Simulation summary

We ran r2SCAN meta-GGA on NiCo3Al4 [Cmmm, orthorhombic] and found that its electronic density of states near the Fermi level (within about 0.4 eV) is 0.535 states/eV per atom.

We ran rMS-RPBEl on a 2D slab of Ta3Te2 [I4/mmm, tetragonal] (thickness 1 layer) and found that its electronic density of states near the Fermi level (within about 0.2 eV) is 0.445 states/eV per atom.

When Mg3RhAg2 [P4/mmm, tetragonal] is calculated with DFT (PBEsol), the enthalpy of formation is -0.32 eV per atom.

We ran DFT-LDA on a neutral nitrogen vacancy defect (Vac_N) (site 3 of 4) in KCN4HO5 [Cc, monoclinic] (24-atom supercell, elemental reference states) (remark: doubtful: it includes the strain energy of another functional's geometry) and found that its ΔEf is 2.57 eV.

When a lithium dopant on a germanium site (Li_Ge) in quartz-type germanium dioxide (1/9 substitution) is calculated with r2SCAN meta-GGA, the energy of substitution is 6.77 eV.

We ran EAM (force field) on the (10-10) surface of Zr2Co3Al [P63/mmc, hexagonal] (13.1 Å thick film) and found that its E_surf is 2.17 J/m^2.

When a (11-20) slab of Cs3K2AuAs2 (approximately 9 Å thick, indexed in the unit cell of the ordered structure) is calculated with r2SCAN meta-GGA, the computed min. direct gap is 0.443 eV.

When Y2Sb [P4/nmm, tetragonal] is calculated with DFT (PBEsol), the bulk elastic modulus is 67 GPa.

We ran HSE06 hybrid DFT on an aluminum dopant on an arsenic site (Al_As) (next to 6 Os and 3 Zr) in ZrOsAs [P31m, trigonal] (1/9 substitution) (remark: doubtful: the cells may differ in a second way, such as a distortion that only some of them made, so their differences needn't come from the stated change) and found that its electronic density of states near the Fermi level (within about 0.4 eV) is 0.331 states/eV per atom.

When the (100) surface of CaIrSn [P4/nmm, tetragonal] (6.6 Å thick film) is calculated with DFT (PBEsol), the work function Φ is 3.33 eV.

We ran HISS on a (11-20) slab of CaNbB4 (approximately 8 Å thick, with Sr on the outermost Ca sites) and found that its computed bandgap energy is 0.00 eV.

We ran r2SCAN+D3(BJ) on a 2D slab of GaAlS3 [Cmc21, orthorhombic] (2-layer-thick film) and found that its direction-averaged hole mass mh (harmonic mean) is 1.733 m0.

When an aluminum dopant on an arsenic site (Al_As) in MgRuAs [Pnma, orthorhombic] (1/8 substitution) is calculated with r2SCAN meta-GGA, the lattice constant a is 6.673 Å, the lattice parameter b is 4.063 Å, the c is 7.157 Å, the average bond length at the dopant site (9 nearest neighbors) is 2.688 Å and the relative change in mean atomic volume is 0.399 %.

We ran DD-RSH-CAM on a neutral hydrogen interstitial defect (H_i) in Rb2NaScBr6 [I4/m, tetragonal] (30 atoms per supercell) and found that its computed widest band gap in the vicinity of the Fermi level is 5.564 eV, its computed gap between the highest occupied and lowest unoccupied levels is 5.564 eV, its total spin magnetic moment of the cell is 1 Bohr magnetons and its largest local magnetic moment (spin contribution) is 0.772 Bohr magnetons.

We ran HSE06 hybrid DFT on PdNi [P3m1, trigonal] (remark: doubtful: the run may have ended in a false, metastable or unconverged electronic or spin state) and found that its electronic density of states near the Fermi level (within about 0.2 eV) is 0.352 states/eV per atom, its spin polarisation in the vicinity of the Fermi level is -37.51 % and its largest local magnetic moment (spin contribution) is 1.198 Bohr magnetons.

We ran HSE06 hybrid DFT on Cs2SeS2 [Cmc21, orthorhombic] and found that its lattice constant a is 7.886 Å, its lattice parameter b is 11.17 Å and its c is 8.337 Å.